Computed values

Calculations on Sc replacing Hf (Sc_{Hf}) (site 1 of 2) in Hf₃ZrO₈ in #25 (substitution level 1/6) with PBEsol yield an a of 3.579 Å, a lattice parameter b of 7.172 Å, a lattice parameter c of 5.130 Å, an avg. dopant–NN distance (4 neighbors) of 2.086 Å and a change in average atomic volume of -0.132 %.
With PBEsol, we obtain for CuAuSn in #139 an a of 4.079 Å and a lattice parameter c of 12.79 Å.